Simulation summary

LaAuGaAl2 intermetallic, (100)-cut slab, t_film ≈ 9 Å, surface ∥ parent {100}_tet, In replacing the outermost Al by hybrid DFT (HSE06) → work function 4.07 eV
orthorhombic sodium cadmium arsenide (NaCdAs) (#62), Sn_As, x_Sn = 25% by optB86b-vdW → calculated gap between filled and empty levels 0.000 eV
hexagonal BaNi3Zn2 intermetallic (#191) by hybrid DFT (HSE06) → elastic constant C33 162.2 GPa, elastic constant C44 45.90 GPa, Poisson's ratio (Hill average) 0.287
tetragonal yttrium gold antimonide (Y5Au2Sb) (#140) by BEEF-vdW → density of states within about 0.4 eV of the Fermi level 0.960 states/eV per atom
monoclinic Ta3TiC3Si (#8), neutral H_i, supercell size: 24 atoms, reference: pure elements by DFT (r2SCAN) (remark: doubtful: this method may have relaxed the cell to another structure than the given one) → formation energy 0.25 eV
tetragonal ordered HfIrCoIn0.5Ga0.5 (#115) by GAM → density of states within about 0.4 eV of the Fermi level 0.417 states/eV per atom, spin polarisation near the Fermi level 40.78 %, largest spin moment on one atom 1.108 μB
monoclinic niobium vanadium carbide (Nb4VC5) (#12), (110) surface, slab thickness = 8.8 Å by r²SCAN+SOC → density of states within about 0.2 eV of the Fermi level 0.407 states/eV per atom
monoclinic magnesium lead germanide (Mg7PbGe4) (#12), near configuration by DFT (r2SCAN) (remark: doubtful: the cells may differ in a second way, such as a distortion that only some of them made, so their differences needn't come from the stated change) → interaction energy of the pair (negative for attraction) 0.032 eV
monoclinic ScSbS2 (#15) by PET-OMAD-S (machine-learned potential) → formation energy -1.20 eV/atom
tetragonal MgPt5Pd2 intermetallic (#139) by EAM (force field) (remark: without LO-TO splitting) → highest zone-center phonon frequency 384 cm-1
MgY2Sc (P4mm), (110) surface, 14.9 Å film by DFT (r2SCAN) → surface energy 1.03 J/m2
monoclinic GeSi7C7Sn (#8), neutral V_Si (site 4 of 7), supercell size: 48 atoms, reference: pure elements by SG4 (remark: doubtful: it includes the strain energy of another functional's geometry) → formation energy 1.72 eV
orthorhombic niobium platinum silicide (NbPtSi) (#62), Cu_Pt, 1 out of 8 by TASK → density of states within about 0.4 eV of the Fermi level 0.448 states/eV per atom
rhombohedral potassium gadolinium telluride (KGdTe2) (#166), neutral V_Gd, cell size N_atoms = 28 by DFT (r2SCAN) → calculated widest gap near the Fermi level 1.399 eV, calculated gap between filled and empty levels 0.000 eV
monoclinic RbBS3 (#14), (001) surface, slab thickness = 8.4 Å by HISS → calculated smallest direct gap 4.008 eV
orthorhombic ordered Si0.5Sn0.5 (#53), Ga_Sn, 1 out of 16 by DFT (r2SCAN) → lattice constant a 4.113 Å, lattice constant b 8.517 Å, lattice constant c 5.985 Å, mean distance from the doped site to its 4 nearest neighbours 2.573 Å, change in volume per atom -1.656 %
trigonal hafnium ditelluride (#164), neutral V_Hf, (0001) biaxial strain ε = -2.4%, 27-atom cell, Hf-rich limit by rev-vdW-DF2 → formation energy 4.00 eV
tetragonal strontium titanium nickel arsenide (SrTiNiAs2) (#119) by HSEsol (remark: doubtful) → calculated smallest direct gap 0.588 eV
orthorhombic barium calcium sulfide (Ba2CaS3) (#71) by DFT-PBEsol → bulk modulus 49 GPa
rhombohedral hafnium disulfide (#166), nanosheet, 3 layers thick by rVV10 → hole mass (harmonic mean over directions) 0.295 m_e
monoclinic potassium aluminum oxide (K3AlO3) (#12), neutral V_Al, cell size N_atoms = 28 by PBEsol+D3 → net spin moment of the cell 3 μB, largest spin moment on one atom 0.833 μB
orthorhombic barium tantalum oxide (Ba2Ta2O7) (#63), neutral V_Ba (6-fold site), cell size N_atoms = 44 by DFT (r2SCAN) → mean outward shift of the defect site's first shell of neighbours 0.019 Å, largest shift of a host atom 0.137 Å
β-indium monoselenide by r²SCAN+D3(BJ) → volume 29.7 Å³/atom
rhombohedral Co3Cu intermetallic (#166), (11-20) surface, slab thickness = 7.4 Å by DFT (r2SCAN) → density of states within about 0.2 eV of the Fermi level 0.778 states/eV per atom, spin polarisation near the Fermi level -55.87 %, largest spin moment on one atom 2.080 μB